Calculated properties

crystal  symmetry  case  functional  formation energy [eV per atom]
GaN3Y4  P63/mmc, hexagonal  -  r²SCAN  -1.58
CuLiMg2Rb2SeTe3  P1, triclinic  -  r2SCAN+rVV10  -1.10
Ga2IrLiMg3Pt  P-3m1, trigonal  non-spin-polarized  r2SCAN+rVV10  -0.53
O4PaPr  C2/m, monoclinic  -  r²SCAN  -3.94
BeS2Zn  I-42d, tetragonal  -  HSE  -1.07
Ba4Ga8Ge15  I-42m, tetragonal  -  r²SCAN  -0.40
CeO48PoSr23Te7  P-1, triclinic  -  r2SCANh  -2.55
Ca2F5HOSr  R-3m, rhombohedral  -  r²SCAN  -3.67
Li5Ag3Be4F16·4H2O  P1, triclinic  -  r²SCAN  -2.32
As32NaSc36Te8  C2/m, monoclinic  -  r2SCAN+rVV10  -1.49
FeO4Sr  Pnma, orthorhombic  -  r²SCAN  -1.85
Au2C2Ti3  P63mc, hexagonal  -  r²SCAN  -0.77
Co3Fe2GaNiSi  Pmn21, orthorhombic  -  r²SCAN  -0.33
Cd2Hg2Se3Te  P-4m2, tetragonal  -  r2SCAN+rVV10  -0.41
Nb6Se13Ti  Pm, monoclinic  -  r2SCAN+rVV10  -1.03
Al2AsBi  I-42d, tetragonal  -  r2SCAN+rVV10  -0.26